Simulation summary

Calculations on the (100) surface plane of B3N2As (I-4m2) (film thickness 5.7 Å) with LAK (remark: doubtful: it includes the strain energy of another functional's geometry) yield a surface energy of 0.53 J/m2. With r2SCAN, we obtain for the (11-20) surface plane of PdPbF6 (R-3m) (film thickness 7.3 Å) a surface energy of 0.20 J/m2. With HSE06, we obtain for the (110) surface of Hf5Zn3 (P4/mmm) (4.5 Å film) (remark: doubtful: it includes the strain energy of another functional's geometry) a surface energy of 1.98 J/m2. With PBEsol, we obtain for the (11-20) surface plane of InAl3As3Sb (P3m1) (film thickness 4.2 Å) a surface energy of 0.52 J/m2. With HSE12s, we obtain for the (001) surface plane of Ba2AgO4 (I4/mmm) (film thickness 12.9 Å) (remark: doubtful: it includes the strain energy of another functional's geometry) a surface energy of 0.46 J/m2. With r2SCAN+rVV10, we obtain for the (001) surface plane of Ni2Cu (C2/c) (film thickness 4.0 Å) (remark: doubtful: it includes the strain energy of another functional's geometry) a surface energy of 2.11 J/m2. With PBEsol, we obtain for the (001) surface plane of Sc3Hf2N4 (C2/m) (film thickness 13.4 Å) a surface energy of 2.22 J/m2. Calculations on the (110) surface of TiRhCu (I4mm) (4.4 Å film) with HSE06 (remark: doubtful: it includes the strain energy of another functional's geometry) yield a surface energy of 1.94 J/m2. Calculations on the (001) surface plane of LiCaSb (Pnma) (film thickness 4.1 Å) with PBEsol yield a surface energy of 0.71 J/m2. With r2SCAN, we obtain for the (100) surface plane of Ta2Mo9 (P-1) (film thickness 15.5 Å) a surface energy of 3.46 J/m2. Calculations on the (010) surface plane of Sr2HfPbO6 (P2_1/c) (film thickness 11.8 Å) with PBEsol yield a surface energy of 1.14 J/m2. Calculations on the (101) surface plane of TaPd5Al4 (P4/mmm) (film thickness 8.7 Å) with PBEsol yield a surface energy of 2.02 J/m2. Calculations on the (001) surface of BaPt4Si4 (I4/m) (9.2 Å film) with optB88-vdW (remark: doubtful: it includes the strain energy of another functional's geometry) yield a surface energy of 1.14 J/m2. With PBEsol+D3(BJ), we obtain for the (010) surface plane of LuBiO4 (C2/c) (film thickness 10.9 Å) (remark: doubtful: it includes the strain energy of another functional's geometry) a surface energy of 1.92 J/m2. With HSE06, we obtain for the (110) surface plane of AgCu5 (P4/mmm) (film thickness 3.7 Å) (remark: doubtful: it includes the strain energy of another functional's geometry) a surface energy of 1.24 J/m2. With LDA, we obtain for the (101) surface plane of Ti2Ni (I4/mcm) (film thickness 13.2 Å) (remark: doubtful: it includes the strain energy of another functional's geometry) a surface energy of 2.37 J/m2.